Computed values

a-Ga-Zn-O (cation ratio Ga:Zn = 1:1), H atom (neighbours Ga at 1.60 Å (which has 3 O), Zn at 2.03 Å (4 O); nearest O at 2.52 and 2.71 Å) at an O vacancy holding one H (charge 0; as H on metal; the missing O was bonded to 2 Ga and 1 Zn; nearest metals Zn at 1.9 Å, Ga at 1.9 Å, Ga at 2.3 Å, Zn at 3.3 Å and Ga at 3.3 Å) by r²SCAN (remark: a learned potential made the glass; this form is never the stable one in HSE06) → net s spin on the atom (in its PAW sphere) 0.003 electrons
reactant complex of the gas-phase reaction Al(CH3CH(CH3)O)(CH3)2 + Si(OH)(NH2)3 → Al(CH3CH(CH3)O)(OSi(NH2)3)(CH3) + CH4, singlet; second reactant: a molecular model of a silanol on nitride; surface modeled: silicon nitride by PBE0-D3(BJ)//ωB97X-D3(BJ) (remark: not checked against measurements) → enthalpy at 298 K relative to the separated reactants -134.8 kJ/mol
gas-phase oxidative addition MoCp(CO)(NO) + Si2H6 → Mo(SiH3)2Cp(CO)(NO) by ωB97X-D3(BJ) (ωB97X-V for some structures) → reaction entropy at 298 K and 1 bar -182.6 J/(mol K), zero-point contribution to the reaction enthalpy 10.6 kJ/mol
amorphous multicomponent oxide with In, Ga and Zn cations in a mole ratio of 3:2:1, Ga atom (bonded to 4 O; 2.83 Å from the defect) at an O vacancy (charge 0; the missing O was bonded to 2 In and 1 Zn; nearest metals In at 1.6 Å, In at 2.3 Å, Ga at 2.8 Å, Zn at 2.9 Å and Ga at 3.4 Å) by r²SCAN (remark: such values missed their lab check; a learned potential made the glass) → quadrupole coupling C_Q of ⁷¹Ga -17.5 MHz, field-gradient asymmetry η 0.29
titanium(III) nitride (TiN) in Fm-3m, no. 225, under [100] uniaxial compressive stress by RPBE → true compressive stress (at 0.8% compressive strain) 4.23 GPa, true compressive stress (at 2% compressive strain) 11.3 GPa, true compressive stress (at 4% compressive strain) 24.9 GPa, true compressive stress (at 6% compressive strain) 42.2 GPa, true compressive stress (at 8% compressive strain) 63.2 GPa, true compressive stress (at 10% compressive strain) 88.5 GPa
IGZO (ZnInGaO4) in R3m, no. 160, P dopant on an In site (P_In), ordered cell, q = +2, no phonon-electron scattering, n_def = 1e20 cm⁻³, isotropic average by PBEsol (partly with r2SCAN force constants) + T-matrix and Boltzmann transport (remark: the same calculation in r2SCAN missed its lab check on dopants that give free carriers; the defect's scattering is probably a little low; the real, disordered material conducts heat much less well; probably a little high, from the phonon mesh) → reduction of the lattice thermal conductivity at 300 K 19 %, added thermal resistivity at 300 K 9.8 m K/kW
tetragonal rutile tin(IV) oxide, C dopant on an O site (C_O), charge +2, C1 symmetry, atom: the defect's C, with 2 O and 1 Sn as neighbours by r²SCAN → single-atom (Einstein) wavenumber (stiffest axis, with all other atoms held) 1168 cm-1, single-atom (Einstein) wavenumber (middle axis, with all other atoms held) 1054 cm-1, single-atom (Einstein) wavenumber (softest axis, with all other atoms held) 541 cm-1
loss of one H atom from adsorbed Rh(CH2CHCH2) to the Al/Rh-terminated RhAl(110) surface, leaving Rh(CH2CHCH)* and H* by RPBE//rev-vdW-DF2 → activation barrier from the adsorbed reactant 1.02 eV
amorphous In-Ga-Zn oxide (In:Ga:Zn = 5:1:3), Zn atom (neighbours O at 1.83, 1.84 and 2.04 Å; nearest metal In at 2.90 Å; 2.4 Å from the defect) at an O vacancy (charge +2; the missing O was bonded to 1 Ga and 2 Zn; nearest metals Zn at 2.4 Å, Zn at 2.5 Å, Ga at 2.7 Å, In at 2.9 Å and Ga at 3.4 Å) by LAK on r2SCAN geometries (remark: such values missed their lab check; a learned potential made the glass; the sign means little, as η is near 1) → quadrupole coupling C_Q of ⁶⁷Zn 46.3 MHz, field-gradient asymmetry η 0.98
the gas-phase dissociative ionization e⁻ + WOI → WO⁺ + I + 2 e⁻ by PBE0-D3(BJ)//ωB97X-D3(BJ) (remark: not checked against measurements) → thermochemical threshold energy at 0 K 11.10 eV
gas-phase OsO2F2 fragmenting into OsO2F and atomic fluorine by CCSD(T)//ωB97X-D3(BJ) (remark: not checked against measurements; some of this molecule's thresholds have a large triples correction) → bond dissociation energy at 0 K 3.35 eV
gaseous Ru(NH2), name: amidoruthenium by ωB97X-D3(BJ) → Ru-N distance 1.901 Å
unmodified copper (111), ordered monolayer of the thiol C12H26S (R-SH → RS* + ½ H2, R = dodecyl), coverage 3.64 molecules nm⁻², 1 per surface cell by BEEF-vdW on rev-vdW-DF2 geometries (remark: not checked against measurements) → work function of the uncoated surface 4.99 eV
the gas-phase dissociative ionization e⁻ + Mo(MeCp)(NO) → Mo(MeCp) + NO⁺ + 2 e⁻ by PBE0-D3(BJ)//ωB97X-D3(BJ) (remark: not checked against measurements; a ground state's spin is unsure) → thermochemical threshold energy at 0 K 13.15 eV
wurtzite Al0.75Sc0.25N co-doped with Be on 2.08% of cation sites and O on 2.08% of anion sites, zero pressure, one Al35Sc12BeN47O SQS, single-domain state by HSE06 (remark: not checked against measurements) → piezoelectric constant e33 2.29 C/m², piezoelectric constant e31 -0.69 C/m², piezoelectric constant e15 -0.25 C/m², piezoelectric constant e31,f of a clamped film -1.91 C/m²
CoAl in Pm-3m, F migration by the interstitial mechanism, at the highest saddle for diffusion in three dimensions, F next to 2 Al and 3 Co by r²SCAN (remark: run without spin, though r2SCAN would give the crystal moments) → vibrational energy ħω of F in the fixed host (lower of two modes across the path) 38 meV, vibrational energy ħω of F in the fixed host (higher of two modes across the path) 76 meV
the gas-phase dissociative electron attachment e⁻ + Ag(dmae) → Ag⁻ + dmae, dmae: 2-dimethylaminoethoxo by PBE0-D3(BJ)//ωB97X-D3(BJ) (remark: not checked against measurements) → thermochemical threshold energy at 0 K 0.77 eV
cubic yttrium sesquioxide in Ia-3, no. 206, Mo dopant on an Y site (Mo_Y), site 8a, first coordination shell 6 × O, average site–O distance 2.28 Å by DD-RSH-CAM → distance from the Mo atom to its nearest neighbour, O (charge +3) 1.92 Å, displacement of the Mo atom from the lattice site (charge +3) 0.00 Å, distance from the Mo atom to its nearest neighbour, O (charge +2) 1.99 Å, displacement of the Mo atom from the lattice site (charge +2) 0.00 Å, distance from the Mo atom to its nearest neighbour, O (charge +1) 2.05 Å, displacement of the Mo atom from the lattice site (charge +1) 0.00 Å
Si in place of Hf at the 180° domain wall on (100) in polar orthorhombic (Pca21) HfO2, with the tetragonal pattern kept and the polar layers in register, charge 0, defect at (0, 0, 0) of the non-polar parent's cell, one defect per 51 Å² of wall, wall moving with oxygen staying in its cation tetrahedron by r2SCAN on r2SCAN+rVV10 geometries (remark: not checked against measurements; depends on the cell's width) → barrier for the same area of wall without the defect 0.321 eV
gaseous In(C15H22BN6) (C15H22BN6 has SMILES Cc1cc(C)n([BH-](n2nc(C)cc2C)n2nc(C)cc2C)n1), from the crystal with space group Pnma, 4 formula units per primitive cell by rev-vdW-DF2 → dipole moment 2.38 D, mean In-N bond length 2.430 Å
the gas-phase dissociation NiCl2(OH2) → NiCl2 + H2O by B2GP-PLYP-D3(BJ)//ωB97X-D3(BJ) (remark: not checked against measurements) → bond dissociation energy at 0 K 0.80 eV
Ti in P63/mmc, slip by 1/3[1-100] on (0001) by PBEsol on r2SCAN geometries (remark: not checked against measurements) → unstable stacking fault energy (relaxed only along the normal) 408 mJ/m², fault energy after the whole slip (relaxed only along the normal) 324 mJ/m²
bare W(110) vs. amorphous Si3N4, NH2 and NH densities 4.3 and 4.3 nm⁻², initial uptake of bis(ethylbenzene)molybdenum after the inhibitor aniline (100 Pa; a layer with a one-molecule gap in each cell wherever it stays), P_prec = 10 Pa by transition-state theory on r2SCAN+rVV10 (no better than guessing on published processes) (remark: this method missed its lab check on sticking probabilities; first steps on ideal surfaces, not a film's selectivity; one patch of a glass that a learned potential made; the slab has a lower form; this approach missed its lab check on selectivity; uptake on Si3N4 is rough; uptake on W(110) may be too high) → log10 of the uptake rate on W(110) over that on Si3N4 (150 °C) 18.2, log10 of the uptake rate on W(110) over that on Si3N4 (250 °C) 16.1, log10 of the uptake rate on W(110) over that on Si3N4 (350 °C) 14.6
a-In-Ga-O (cation ratio In:Ga = 2:1), In atom (bonded to 6 O at 2.14 to 2.45 Å), melt-quench model no. 2, without defects by r²SCAN (remark: such values missed their lab check, which had only other elements; a learned potential made the glass; the sign means little, as η is near 1) → quadrupole coupling C_Q of ¹¹⁵In -177 MHz, field-gradient asymmetry η 0.94
monoclinic zirconium(IV) oxide, complex of a F dopant on an O site and an O vacancy (F_O–V_O), charge 0, spin 1/2, on the O site with 4 Zr at a mean 2.21 Å and the O site with 3 Zr at a mean 2.09 Å, about C1 symmetry, nucleus: Zr with 5 O at 2.11 to 2.23 Å and 1 F at 2.23 Å, with the most spin by r2SCAN on HSE06 geometries (remark: not checked against measurements) → quadrupole coupling eQVzz/h of ⁹¹Zr -41.6 MHz
the gas-phase dissociative ionization e⁻ + CHBrI → CHBr⁺ + I + 2 e⁻ by PBE0-D3(BJ)//ωB97X-D3(BJ) (remark: not checked against measurements) → thermochemical threshold energy at 0 K 11.52 eV
LaF3(0001), reaction La(acac)2* + F* + Sn(acac)2(g) → La(acac)3* + SnF(acac)(g) at a top La atom (originally bonded to 9 F), 1.33 nm² cell by ωB97M-V//r2SCAN+rVV10 (remark: not checked against measurements; a state may be metastable) → reaction energy of the ligand's uptake 0.14 eV
β-phase Si3N4 (0001) surface functionalized with fluorine at 6.0 atoms/nm² and NH at 6.0 groups/nm², etch step (*N)2(*NH)SiF + HF(g) + HF(g) → (*N)2SiF2···*NH2 + HF(g) (HF adding across the Si-N back bond (to *NH), with a second HF as the proton's relay), 1.50 nm² surface cell by HSE06-D3(BJ)//r2SCAN+rVV10 with a CCSD(T) cluster correction (remark: not checked against measurements) → co-adsorption energy of both molecules before reaction (negative if bound) -0.62 eV, reaction energy (from the separated reactants to the separated products) 0.34 eV, reaction energy (from the separated reactants to the adsorbed products, before desorption) 0.05 eV, desorption energy of the gaseous product 0.29 eV
silanol-terminated SiO2 (α-cristobalite, (101) face) with 4.9 single ≡Si–OH sites per nm², surface O atom (bonded to Si; accepting an H bond from N, accepting an H bond from O; 0.5 Å below the adsorbate-free surface's top heavy atom) beside reacted Zr(NEt2)4 (turned into C16H42N4Zr (with H2 from the slab, on O)), coverage = 0.61/nm2 by r2SCAN+rVV10 (remark: other products may be lower) → bond length O-Si 1.58 Å, hydrogen-bond length from H to its acceptor (accepted from O) 1.67 Å, hydrogen-bond length from H to its acceptor (accepted from N) 1.60 Å
AlPd in P2_13, no. 198, Al vacancy (V_Al) by RPBE + dilute-defect thermodynamics (remark: the same calculation in r2SCAN missed its lab check on diffusion in compounds) → effective (Arrhenius) formation energy at 300 °C (stoichiometric crystal) 1.58 eV, effective (Arrhenius) formation energy at 300 °C (0.2 at.% excess Al) 2.30 eV, effective (Arrhenius) formation energy at 300 °C (0.2 at.% excess Pd) 0.86 eV
Fe_6 on graphene, most favorable adsorption geometry found, cluster unreacted with the surface by rev-vdW-DF2 (remark: the same calculation in r2SCAN+rVV10 missed its lab check) → binding energy per atom against isolated adatoms (positive if bound) 1.96 eV, energy to detach one atom as an isolated adatom 2.85 eV, energy per atom relative to the bulk metal 2.21 eV, binding energy per atom against free atoms (positive if bound) 2.82 eV, energy to split into adsorbed clusters of 4 and 2 atoms 3.44 eV, energy to split into adsorbed clusters of 3 and 3 atoms 3.55 eV
rhombohedral yttrium oxide fluoride in R-3m, no. 166, W dopant on an Y site (W_Y) by r2SCAN with HSE06 band edges → highest stable charge 3 e